Simulation summary

MnFe2Ni3 in P4/nmm, (100) slab, film 3.5 angstroms in thickness / HSE (remark: doubtful) / spin polarization near E_F: 16.73 %
NbAuAl in P-6m2, (11-20) surface, 6.6 Å film / LDA (remark: doubtful: the smearing may have much effect on the result) / work function φ: 4.5 eV
Nb2ZnAl3 in P63/mmc, (10-10) surface, 4.4 Å film / optB88-vdW / density of states within about 0.2 eV of the Fermi energy: 0.987 states/eV per atom
manganese aluminum boride MAB phase, point defect Cr(Al), site fraction 1/5 / r²SCAN+rVV10 (remark: doubtful: it includes the strain energy of another functional's geometry) / substitution energy: 0.9 eV